## amorphous In-Ga-Zn oxide (In:Ga:Zn = 1:3:2), Zn atom (bonded to 3 O; 3.14 Å from the defect) at an O vacancy holding one H (charge -1; as H on metal; the missing O was bonded to 2 In, 1 Ga and 1 Zn; nearest metals Ga at 2.1 Å, In at 2.2 Å, Zn at 2.2 Å, In at 2.4 Å and Zn at 3.2 Å)
LAK on r2SCAN geometries results
remark: such values missed their lab check; a learned potential made the glass; it may ionize in a larger cell; metals trap two of the electrons, and in HSE06 such forms are almost never as stable as charge +1; the sign means little, as η is near 1
⁶⁷Zn NMR quadrupolar coupling parameter C_Q: 47.5 MHz